Simulation summary

Q: What does SevenNet-0 (machine-learned potential) give for Ag2Ge4As5P (#1)?
A: The transverse speed of sound in a polycrystal is 1.431 km/s and the elastic Debye temperature is 167.1 K.